Simulation summary

r²SCAN gives an extra S atom in amorphous Ta2N (mean over cells, most stable site half filled in equilibrium with ideal triplet S2 gas) (remark: not checked against measurements; a most stable site has a host atom moved to another place, and a lower one may have been missed; a learned potential made the glass) a log₁₀ P (gas pressure P in bar) at 25 °C of -85.6, a log₁₀ P (gas pressure P in bar) at 100 °C of -66.4 and a log₁₀ P (gas pressure P in bar) at 400 °C of -32.4.